First-principles data

tetragonal GaCoMg [I4mm, no. 107] / HISS (remark: doubtful) / lowest optical phonon frequency at Γ (imaginary shown as negative): 176.6 cm⁻¹